Simulation summary

r²SCAN+rVV10 gives a neutral Te vacancy in LiLa2AgTe4 in P-4, tetragonal a change of the net moment by a vacancy of 0.00 μB.